HfO2 in Pca21, Sc on Hf's site next to interstitial H, charge -1, spin 1/2, about C1 symmetry, nucleus: Hf with 7 O at 2.03 to 2.27 Å, 4.71 Å from the atom with the most spin
functional: PBEsol on HSE06 geometries
remark: hardly checked against measurements for such a metal; this charge is never the stable one; the electron may be partly the host's own; the orbital term is left out, and may be large; the isotropic part lacks core polarization
A_iso(¹⁷⁷Hf): 21.8 MHz
axial part (A∥ − A_iso)/2 of the ¹⁷⁷Hf hyperfine tensor: 0.66 MHz